Simulation summary

According to r2SCAN+rVV10, triclinic calcium copper indium telluride (CaCuInTe3) (P1) has an atomic volume of 30.2 A^3/atom. At the r2SCAN level, Li3YIn4 (R-3m) shows an atomic volume of 21.4 A^3/atom.